First-principles data

Si(110) with a single hydrogen atom chemisorbed on each first-layer silicon atom, etch step H2O2(g) → H2O (near the surface, with no covalent bond to it) + O (on the site's own Si and its neighbour Si), with the surface's Si-Si parted (the first reaction of H2O2 near the Si-Si back bond of (*Si)(*SiH)2Si(OH)), simulation box with 1.25 nm² in-plane area by r2SCAN+rVV10 (remark: this method missed its lab check on barriers; another bond may react more easily) → intrinsic activation barrier (referenced to the adsorbed reactants) 0.71 eV, saddle-point energy relative to the separated-reactant asymptote 0.29 eV, Ea (reverse) 5.58 eV